Simulation summary

crystal & case & method & remark & ionization rate constant K_iz for Maxwellian electrons at T_e = 2 eV [m³/s] & ionization rate constant K_iz for Maxwellian electrons at T_e = 3 eV [m³/s] & ionization rate constant K_iz for Maxwellian electrons at T_e = 5 eV [m³/s] & ionization rate constant K_iz for Maxwellian electrons at T_e = 10 eV [m³/s] \\
\hline
gaseous RhHCl & name: chlorohydridorhodium & binary-encounter-Bethe (BEB) theory on Hartree-Fock orbitals with an ωB97M-V threshold & not checked against measurements; Hartree-Fock's electronic state may differ from DFT's & 3e-16 & 2.4e-15 & 1.5e-14 & 7e-14 \\
gaseous Mo(N2) & name: (dinitrogen)molybdenum & binary-encounter-Bethe (BEB) theory on Hartree-Fock orbitals with an ωB97M-V threshold & not checked against measurements; Hartree-Fock's electronic state may differ from DFT's & 1.3e-15 & 6e-15 & 2.4e-14 & 8.6e-14 \\
gaseous AlMe2(OPh) & name: dimethyl(phenoxo)aluminium & binary-encounter-Bethe (BEB) theory on Hartree-Fock orbitals with an ωB97M-V threshold & not checked against measurements & 7.6e-16 & 5.2e-15 & 3.1e-14 & 1.5e-13 \\
gaseous Ga(C5Me5) & name: (pentamethylcyclopentadienyl)gallium & binary-encounter-Bethe (BEB) theory on Hartree-Fock orbitals with an ωB97M-V threshold & not checked against measurements & 1.7e-15 & 9.4e-15 & 4.6e-14 & 2.1e-13 \\
gaseous ZrEtCl3 & name: trichloro(ethyl)zirconium & binary-encounter-Bethe (BEB) theory on Hartree-Fock orbitals with an ωB97M-V threshold & not checked against measurements; Hartree-Fock's electronic state may differ from DFT's & 2.8e-16 & 2.8e-15 & 2.1e-14 & 1.2e-13 \\
gaseous BHMe & name: hydrido(methyl)boron & binary-encounter-Bethe (BEB) theory on Hartree-Fock orbitals with an ωB97M-V threshold & not checked against measurements & 3.2e-16 & 1.8e-15 & 9.2e-15 & 4.2e-14 \\
gaseous HfF3(NMe2) & name: (dimethylamido)trifluorohafnium & binary-encounter-Bethe (BEB) theory on Hartree-Fock orbitals with an ωB97M-V threshold & not checked against measurements; Hartree-Fock's electronic state may differ from DFT's & 2.2e-16 & 1.6e-15 & 1.1e-14 & 6.9e-14 \\
gaseous Ni(MeCp)2 & name: bis(methylcyclopentadienyl)nickel & binary-encounter-Bethe (BEB) theory on Hartree-Fock orbitals with an ωB97M-V threshold & not checked against measurements; Hartree-Fock's electronic state may differ from DFT's & 1.7e-15 & 9.2e-15 & 4.6e-14 & 2.1e-13 \\
gaseous Sb(OEt)2 & name: diethoxoantimony & binary-encounter-Bethe (BEB) theory on Hartree-Fock orbitals with an ωB97M-V threshold & not checked against measurements & 6.2e-16 & 3.9e-15 & 2.3e-14 & 1.2e-13 \\
gaseous SeI3 & name: selenium triiodide & binary-encounter-Bethe (BEB) theory on Hartree-Fock orbitals with an ωB97M-V threshold & not checked against measurements & 1.1e-15 & 7.5e-15 & 4.1e-14 & 1.8e-13 \\
gaseous AlMe2(dmp) & name: (3-dimethylaminopropyl)dimethylaluminium & binary-encounter-Bethe (BEB) theory on Hartree-Fock orbitals with an ωB97M-V threshold & not checked against measurements & 6.5e-16 & 4.9e-15 & 3.1e-14 & 1.6e-13 \\
gaseous RhMeCl2 & name: dichloro(methyl)rhodium & binary-encounter-Bethe (BEB) theory on Hartree-Fock orbitals with an ωB97M-V threshold & not checked against measurements; Hartree-Fock's electronic state may differ from DFT's; a ground state's spin is unsure & 2.3e-16 & 2.2e-15 & 1.6e-14 & 8.9e-14 \\
gaseous GeBr2I2 & name: dibromodiiodogermane & binary-encounter-Bethe (BEB) theory on Hartree-Fock orbitals with an ωB97M-V threshold & not checked against measurements & 7e-16 & 5.8e-15 & 3.6e-14 & 1.7e-13 \\
gaseous Re(OH)3 & name: trihydroxorhenium & binary-encounter-Bethe (BEB) theory on Hartree-Fock orbitals with an ωB97M-V threshold & not checked against measurements; Hartree-Fock's electronic state may differ from DFT's & 3.7e-16 & 2.4e-15 & 1.3e-14 & 6.6e-14 \\
gaseous MoCp2F & name: bis(cyclopentadienyl)fluoromolybdenum & binary-encounter-Bethe (BEB) theory on Hartree-Fock orbitals with an ωB97M-V threshold & not checked against measurements; its ionization threshold is unsure; Hartree-Fock's electronic state may differ from DFT's & 1.4e-15 & 8e-15 & 4.1e-14 & 1.9e-13 \\
gaseous Hmmp & name: 1-methoxy-2-methyl-2-propanol & binary-encounter-Bethe (BEB) theory on Hartree-Fock orbitals with an ωB97M-V threshold & not checked against measurements & 1.8e-16 & 1.8e-15 & 1.5e-14 & 9.1e-14 \\
gaseous Co(OMe)2 & name: dimethoxocobalt & binary-encounter-Bethe (BEB) theory on Hartree-Fock orbitals with an ωB97M-V threshold & not checked against measurements; Hartree-Fock's electronic state may differ from DFT's & 2e-16 & 1.7e-15 & 1.2e-14 & 6.9e-14 \\
gaseous BMe2(PH3) & name: dimethyl(phosphine)boron & binary-encounter-Bethe (BEB) theory on Hartree-Fock orbitals with an ωB97M-V threshold & not checked against measurements & 1.4e-15 & 6e-15 & 2.6e-14 & 1.1e-13 \\
gaseous GeFCl3 & name: trichlorofluorogermane & binary-encounter-Bethe (BEB) theory on Hartree-Fock orbitals with an ωB97M-V threshold & not checked against measurements & 9.6e-17 & 1.2e-15 & 1.1e-14 & 6.9e-14 \\
gaseous PCl4 & name: phosphorus tetrachloride & binary-encounter-Bethe (BEB) theory on Hartree-Fock orbitals with an ωB97M-V threshold & not checked against measurements & 2.8e-16 & 2.4e-15 & 1.8e-14 & 9.8e-14 \\
gaseous NbF5(C2H4) & name: (ethylene)pentafluoroniobium & binary-encounter-Bethe (BEB) theory on Hartree-Fock orbitals with an ωB97M-V threshold & not checked against measurements; Hartree-Fock's electronic state may differ from DFT's & 5e-17 & 6.3e-16 & 6.4e-15 & 5e-14 \\
gaseous AsH2Ph & name: phenylarsine & binary-encounter-Bethe (BEB) theory on Hartree-Fock orbitals with an ωB97M-V threshold & not checked against measurements & 6.7e-16 & 4.7e-15 & 2.7e-14 & 1.3e-13 \\
gaseous RuBr2(CO)3 & name: dibromotricarbonylruthenium & binary-encounter-Bethe (BEB) theory on Hartree-Fock orbitals with an ωB97M-V threshold & not checked against measurements; Hartree-Fock's electronic state may differ from DFT's & 6.4e-16 & 4.8e-15 & 2.8e-14 & 1.4e-13 \\
gaseous ZrH3 & name: zirconium trihydride & binary-encounter-Bethe (BEB) theory on Hartree-Fock orbitals with an ωB97M-V threshold & not checked against measurements; Hartree-Fock's electronic state may differ from DFT's & 4.9e-16 & 3e-15 & 1.6e-14 & 6.4e-14 \\